HSE06 predicts that interstitial-type H defect near the boundary of non-crystalline ZrO2 on non-crystalline Al2O3 (0.6 Å into the amorphous Al2O3 from interface 1, bonded to 1 O at charge +1, bonded to 2 Zr at charge -1) (remark: one site in one model; a metastable level; this method missed its lab check; includes rebonding) has a vertical transition level relative to the a-ZrO2 valence band maximum, q = 0 → -1 of 5.09 eV, a reorganization energy in the final charge state, q = 0 → -1 of 2.95 eV, a vertical transition level relative to the a-ZrO2 valence band maximum, q = -1 → 0 of 0.26 eV, a reorganization energy in the final charge state, q = -1 → 0 of 1.88 eV and a mass-weighted structural difference between the equilibrium geometries in charge states 0 and -1 of 7.0 amu^½ Å.